Calculated properties

With MS0, we obtain for a (11-20) slab of NaICl2 (space group P63/mmc) (10.9 Å film) an ionization potential of 6.18 eV.
Calculations on a (110) slab of ordered In0.5Al0.5As0.5Sb0.5 (space group Pmn21) (11.2 Å film) with optB86b-vdW yield an ionization potential of 5.05 eV.
With r²SCAN, we obtain for a (11-20) slab of calcium magnesium arsenide (CaMg5As4) (space group P-3m1) (8.6 Å film) an ionization potential of 4.50 eV.
With r2SCAN+D3(BJ), we obtain for a 2D sheet of ordered In0.25Ga0.75Se0.875S0.125 (space group Cm) (1 layer) an ionization potential of 6.01 eV.
Calculations on a (11-20) slab of ordered In0.5Al0.5As (space group P3m1) (8.3 Å film) with r²SCAN yield an ionization potential of 5.53 eV.
With r²SCAN, we obtain for a (100) slab of In2BP3 (space group I-4m2) (7.5 Å film) an ionization potential of 4.67 eV.
Calculations on a 2D sheet of Mg2SeI2 (space group R-3m) (3 layers) with DFT-LDA yield an ionization potential of 6.31 eV.
Calculations on a sheet of TeAsCl with N12 (remark: doubtful) yield an ionization potential of 5.08 eV.
With DFT-LDA, we obtain for a (100) slab of Ni2Ge3O8 (space group C2/m) (4.7 Å film) an ionization potential of 5.78 eV.
With PBEsol+D3(BJ), we obtain for a (100) slab of magnesium silver aluminum sulfide (Mg2AgAlS4) (space group I-42m) (11.3 Å film) an ionization potential of 6.03 eV.
Calculations on a (010) slab of beryllium zinc telluride (BeZnTe2) (space group Pna21) (16.5 Å film) with HSE12 yield an ionization potential of 5.86 eV.
With HSE, we obtain for a (11-20) slab of CdAlAsSe (space group R3m) (8.2 Å film) an ionization potential of 6.08 eV.
With r²SCAN, we obtain for the (10-10) surface of BaGdO3 (space group R-3c) (5.3 Å film) an ionization potential of 4.77 eV.
With DFT-LDA, we obtain for a (010) slab of ordered Cd0.75Zn0.25S0.5Se0.5 (space group Amm2) (10.5 Å film) an ionization potential of 5.14 eV.
Calculations on a (100) slab of ordered InP0.8As0.2 (space group I-4) (18.7 Å film) with MS2 yield an ionization potential of 4.70 eV.
Calculations on a 2D sheet of Sb2S3 (space group P21/c) (1 layer) with r2SCAN+D3(BJ) yield an ionization potential of 5.74 eV.
With GGA-PBEsol, we obtain for a (100)-oriented slab of cesium silver bromide (CsAgBr2) (about 10 Å thick, with Au for the outermost Ag) an ionization potential of 5.58 eV.
Calculations on the (001) surface of ullmannite-type IrSbSe (space group P213) (12.4 Å film) with TASK yield an ionization potential of 4.89 eV.
With BLYP+D3, we obtain for a (100) slab of ordered CdS0.5Te0.5 (space group Pmn21) (10.9 Å film) an ionization potential of 5.23 eV.
With HSE, we obtain for a (110) slab of calcium ruthenium oxide (Ca2Ru3O8) (space group C2/m) (5.0 Å film) an ionization potential of 4.96 eV.
Calculations on the (010) surface of In4AlP4Sb (space group Imm2) (8.4 Å film) with DFT-LDA yield an ionization potential of 4.81 eV.
Calculations on a (11-20) slab of ordered Mg0.5Zn0.5S0.5Se0.5 (space group R3m) (4.0 Å film) with vdW-DF-cx yield an ionization potential of 6.33 eV.
With OFR2, we obtain for a 2D sheet of indium telluride (In2Te3) (space group P1) (1 layer) an ionization potential of 5.13 eV.
Calculations on a (010) slab of Pb4O2SBr2 (space group C2/m) (8.1 Å film) with r²SCAN yield an ionization potential of 5.26 eV.
Calculations on a (100) slab of AuAsO4 (space group I-4) (6.0 Å film) with HSE yield an ionization potential of 8.86 eV.
Calculations on a (110) slab of BaSiF6 (space group Fm-3m) (6.0 Å film) with rev-vdW-DF2 yield an ionization potential of 7.98 eV.
With r2SCAN+D4, we obtain for a (11-20) slab of silver thallium oxide (AgTlO2) (space group R-3m) (5.1 Å film) an ionization potential of 5.40 eV.
Calculations on the (11-20) surface of HfTaSi2C4 (space group P3m1) (6.5 Å film) with HSE yield an ionization potential of 4.12 eV.
With r2SCAN+rVV10, we obtain for a (11-20) slab of BaPtTeO6 (space group P312) (7.9 Å film) (remark: doubtful: the cells may differ in a second way, such as a distortion that only some of them made, so their differences needn't come from the stated change) an ionization potential of 5.80 eV.
With vdW-DF3-opt1, we obtain for a (100) slab of ordered Hg0.4Zn0.6S0.8Se0.2 (space group I-4m2) (7.9 Å film) an ionization potential of 5.78 eV.
Calculations on the (010) surface of AgZnGaTe3 (space group Cm) (6.5 Å film) with HSE yield an ionization potential of 5.63 eV.
Calculations on a (100) slab of ordered In0.8Ga0.2N (space group Imm2) (5.2 Å film) with HSE yield an ionization potential of 5.63 eV.